DFT results

Compound  System  Functional  Remark  Result
gaseous SiF3(NHMe)  name: trifluoro(methylamino)silane  r²SCAN-D4//ωB97X-D3(BJ)  not checked against measurements; the ion is at best metastable  anion vertical detachment energy 1.79 eV
gaseous Fe(C2H4)(CO)3  name: tricarbonyl(ethylene)iron  B2GP-PLYP-D3(BJ)//ωB97X-D3(BJ)  not checked against measurements; the double hybrid and the other functionals disagree; spin-contaminated  anion vertical detachment energy 1.17 eV
gaseous BMe2(AsH3)  name: (arsine)dimethylboron  PBE0-D3(BJ)//ωB97X-D3(BJ)  not checked against measurements  anion vertical detachment energy (the anion is rearranged) 3.06 eV
gaseous BCl2(NH2)  name: aminodichloroborane  r²SCAN-D4//ωB97X-D3(BJ)  not checked against measurements; the ion is at best metastable  anion vertical detachment energy 0.83 eV
gaseous B(PH3)  name: (phosphine)boron  ωB97M-V//ωB97X-D3(BJ)  not checked against measurements  anion vertical detachment energy 1.02 eV
gaseous CoF2Cl  name: chlorodifluorocobalt  r²SCAN-D4//ωB97X-D3(BJ)  not checked against measurements; not a one-electron transition, so may not be a spectrum's first strong band  anion vertical detachment energy 3.87 eV
gaseous Ta(O)Me  name: methyloxotantalum  B2GP-PLYP-D3(BJ)//ωB97X-D3(BJ)  not checked against measurements; lacks the spin-orbit correction  anion vertical detachment energy 1.21 eV
gaseous BH(NH3)  name: amminehydridoboron  r²SCAN-D4//ωB97X-D3(BJ)  not checked against measurements; the ion is at best metastable  anion vertical detachment energy (the anion is in loosely held pieces) 0.85 eV
gaseous MnO3Cl  name: chlorotrioxomanganese  B2GP-PLYP-D3(BJ)//ωB97X-D3(BJ)  not checked against measurements; spin-contaminated; an electronic state is unsure  anion vertical detachment energy 4.08 eV
gaseous SiHFCl2  name: dichlorofluorosilane  PBE0-D3(BJ)//ωB97X-D3(BJ)  not checked against measurements  anion vertical detachment energy 2.67 eV
gaseous RhCl(NH2)  name: amidochlororhodium  PBE0-D3(BJ)//ωB97X-D3(BJ)  not checked against measurements  anion vertical detachment energy 2.32 eV
gaseous IrOBr  name: bromooxoiridium  CCSD(T)//ωB97X-D3(BJ)  not checked against measurements; a ground state's spin is unsure; spin-contaminated  anion vertical detachment energy 2.71 eV
gaseous C2HF3  name: trifluoroethylene  PBE0-D3(BJ)//ωB97X-D3(BJ)  not checked against measurements; the ion is at best metastable  anion vertical detachment energy 1.22 eV
gaseous Mo(CO)(PH3)  name: carbonyl(phosphine)molybdenum  r²SCAN-D4//ωB97X-D3(BJ)  not checked against measurements  anion vertical detachment energy (the anion is rearranged) 2.03 eV
gaseous GeH2(PMe3)  name: dihydrido(trimethylphosphine)germanium  CCSD(T)//ωB97X-D3(BJ)  not checked against measurements; the ion is at best metastable  anion vertical detachment energy (the anion is in loosely held pieces) 1.29 eV
gaseous GeMe2  name: dimethylgermanium  PBE0-D3(BJ)//ωB97X-D3(BJ)  not checked against measurements  anion vertical detachment energy 0.61 eV